{"formula": "α-Al2O3", "sg": "R-3c", "case": "germanium-hafnium pair (Ge_Al–Hf_Al), charge -2, atom: Hf with 6 O at 1.98 to 2.21 Å, part of the defect", "xc": "r2SCAN meta-GGA", "QTAIM atomic charge of Hf in the ground state [e]": 2.43}
{"formula": "ScAl", "sg": "Pm-3m", "case": "hafnium atom occupying an aluminum lattice site", "xc": "r2SCAN meta-GGA", "Bader charge on Hf [e]": -0.19, "atomic magnetic moment of hafnium [μB]": 0.74, "relaxation volume [Å³]": 12.3, "nearest Hf–Sc separation [Å]": 2.98, "nearest Hf–Al separation [Å]": 3.23}